First-principles data

When BaCO3 (barium carbonate) (I4_1, no. 80) is calculated with HSE06, the theoretical Eg is 5.39 eV.

We ran r²SCAN on CrNiB (Pnma, no. 62) and found that its theoretical Eg is 0.00 eV.

When Cs3SbS2F4 (P1, no. 1) is calculated with r²SCAN, the theoretical Eg is 1.42 eV.

We ran GGA-PBE on Zr2Ta7S (P4/nmm, no. 129) (ISPIN = 1) and found that its theoretical Eg is 0.00 eV.